| compound | space group | functional | result |
|---|---|---|---|
| monoclinic AuCs$_{4}$Sb | C2/c, monoclinic | r2SCAN | nearest neighbours (Au–Au) 3.51 Å; nearest neighbours (Cs–Au) 3.63 Å; nearest neighbours (Cs–Sb) 3.87 Å |
| monoclinic P$_{5}$Zr | P2$_{1}$/m, monoclinic | r2SCAN | nearest neighbours (P–P) 2.18 Å; nearest neighbours (Zr–P) 2.71 Å |
| cubic Br$_{6}$Fr$_{2}$InLa | Fm$\bar{3}$m, cubic | r2SCAN+rVV10 | nearest neighbours (La–Br) 2.91 Å; nearest neighbours (In–Br) 3.09 Å; nearest neighbours (Fr–Br) 4.24 Å |
| monoclinic Cl$_{8}$Cu$_{3}$Pd | C2/m, monoclinic | r2SCAN+U+rVV10 | nearest neighbours (Cu–Cl) 2.27 Å; nearest neighbours (Pd–Cl) 2.31 Å |
| VCrGaC | P-3m1 | r2SCAN | nearest neighbours (V–C) 2.01 Å; nearest neighbours (Cr–C) 2.02 Å; nearest neighbours (Cr–Ga) 2.68 Å |
| triclinic HfS$_{4}$Tl$_{4}$ | P$\bar{1}$, triclinic | r2SCAN+rVV10 | nearest neighbours (Hf–S) 2.50 Å; nearest neighbours (Tl–S) 2.84 Å |
| orthorhombic Fe$_{2}$MgZr$_{6}$ | Immm, orthorhombic | r2SCAN | nearest neighbours (Fe–Fe) 2.35 Å; nearest neighbours (Zr–Fe) 2.51 Å; nearest neighbours (Mg–Zr) 2.92 Å |
| monoclinic Ge$_{2}$MgO$_{6}$Sr | C2/c, monoclinic | r2SCAN | nearest neighbours (Ge–O) 1.72 Å; nearest neighbours (Mg–O) 2.07 Å; nearest neighbours (Sr–O) 2.52 Å |
| K2SeBr6 | Fm-3m | r2SCAN+rVV10 | nearest neighbours (Se–Br) 2.57 Å; nearest neighbours (K–Br) 3.66 Å |
| monoclinic NpPdTe$_{3}$Tl | P2$_{1}$/m, monoclinic | r2SCAN+rVV10 | nearest neighbours (Pd–Te) 2.65 Å; nearest neighbours (Np–Te) 3.06 Å; nearest neighbours (Tl–Te) 3.38 Å |
| monoclinic Ba$_{4}$LaO$_{12}$Pu$_{3}$ | C2/m, monoclinic | r2SCAN+U | nearest neighbours (Pu–O) 2.09 Å; nearest neighbours (La–O) 2.35 Å; nearest neighbours (Ba–O) 2.66 Å |
| rhombohedral AmPo$_{2}$Rb | R$\bar{3}$m, rhombohedral | r2SCAN+rVV10 | nearest neighbours (Am–Po) 3.24 Å; nearest neighbours (Rb–Po) 3.71 Å |
| triclinic C$_{4}$H$_{3}$Br$_{3}$N$_{2}$ | P$\bar{1}$, triclinic | r2SCAN+rVV10 | nearest neighbours (C–H) 1.09 Å; nearest neighbours (C–N) 1.32 Å; nearest neighbours (C–Br) 1.85 Å |
| Rh2Sb | Pnma | r2SCAN | nearest neighbours (Rh–Sb) 2.58 Å |
| monoclinic AlPt$_{2}$Y$_{2}$ | C2/c, monoclinic | r2SCAN | nearest neighbours (Pt–Al) 2.57 Å; nearest neighbours (Y–Pt) 2.96 Å |
| Rb2FeTe3O12 | R-3m | r2SCAN | nearest neighbours (Te–O) 1.88 Å; nearest neighbours (Fe–O) 1.91 Å; nearest neighbours (Rb–O) 3.04 Å |